{"formula": "rhombohedral Fe₃Co₃Si₂", "sg": "No. 160", "xc": "r2SCAN", "volume per atom [A^3/atom]": 10.8}
{"formula": "triclinic Fe₈O₉", "sg": "No. 2", "xc": "r2SCAN+U", "net magnetization [μB/atom]": 0.00}